Computed values

Q: What does DFT (r2SCAN) give for Ti3MnFe2N (Fd-3m)?
A: The formation energy is -0.68 eV/atom.

Q: What does DFT (r2SCAN) give for BaZn3O4 (I4/mcm)?
A: The formation energy is -1.70 eV/atom.

Q: What does DFT (r2SCAN) give for PmScSiO5 (P212121)?
A: The formation energy is -3.53 eV/atom.

Task: estimate the r2SCAN+rVV10 result for BaGa4C5 (P-1).
Answer: formation energy -0.19 eV/atom